At the PET-MAD-S 1.6 (machine-learned potential) level, hexagonal tantalum niobium nitride (TaNbN2) [#187] shows an average volume per atom of 10.8 Å³/atom.

According to GFN1-xTB (tight binding), trigonal SnSi4C5 [#156] has an average volume per atom of 11.7 Å³/atom.